Calculated properties

compound & symmetry & system & theory & remark & local moment on the Ti atom (charge +1, in its PAW sphere) [μB] \\
\hline
MgZn$_7$Se$_8$ & F-43m, cubic & Ti at an interstitial site (Ti$_\text{i}$), an ordered alloy & r²SCAN & the spin is unsure; a lower state may be missing & 1.96 \\